Computed values

Task: estimate the GGA-PBEsol result for spinel Ni2GeO4 (+1.6% (001) biaxial strain, out-of-plane dimension fixed) (remark: doubtful).
Answer: conduction-band effective mass 0.72 mₑ

Task: estimate the LDA+U result for KLiH2Te2 (space group Pm, #6).
Answer: calculated minimum direct energy gap 2.063 eV

Q: What does SevenNet-l3i5 (machine-learned potential) give for iron platinum phosphide (FePtP) (space group P-62m, #189)?
A: The heat of formation is -0.27 eV/atom.

Q: What does GGA-PBEsol give for NbMoN2 (space group P-3m1) (P-3m1 order with 25% unlike pairs)?
A: The calculated Eg is 0.00 eV.